First-principles data

According to r2SCAN meta-GGA, Hg4TeS3 (P-43m) has a unit cell dimension a of 6.093 Å. At the RPBE level, Cu at the Ti position (Cu_Ti) in Hf₂ZrTiO₈ (I4̄, tetragonal) (sublattice concentration 1/4) (remark: doubtful) shows a net μ_spin per cell of 0.000 μB and a largest local magnetic moment (spin contribution) of 0.000 μB. According to r2SCAN meta-GGA, LiRuIn₂(110) surface (Fm3̄m, cubic) (4.5 Å thin film) has a density of states within about 0.2 eV of the Fermi energy of 0.584 states/eV per atom. At the GW (G0W0@PBEsol) level, elemental silicon-I shows a calculated bandgap of 1.02 eV. Experimentally, Si (Fd-3m) has a band gap of 1.11 eV (cubic). At the DFT (PBE) level, KMnP(100) surface (P4/nmm, tetragonal) (9.5 Å thin film) (remark: not the ground state) shows a surface energy per unit area of 0.64 J/m^2. At the MACE-MPA-0 (machine-learned potential) level, Co₄AgPd₃ (R3̄m, rhombohedral) shows an E_f of 0.21 eV/atom. According to DFT (PBEsol), NaLiCr₂F₈ (Immm, orthorhombic) has a cell volume per atom of 11.8 Å^3/atom. According to r2SCAN+D3(BJ), ZrTiP₂Cl₂ (Pm, monoclinic) (remark: doubtful) has a conduction-band effective mass of 1.67 mₑ.